[r2SCAN] K2NiF4-type Ba2SnO4, biaxially strained by -1.6% in the (001) plane (remark: without LO-TO splitting): top zone-centre optical mode = 667 cm-1
[rev-vdW-DF2] B6Ge (space group R-3m) (remark: without LO-TO splitting): top zone-centre optical mode = 963 cm-1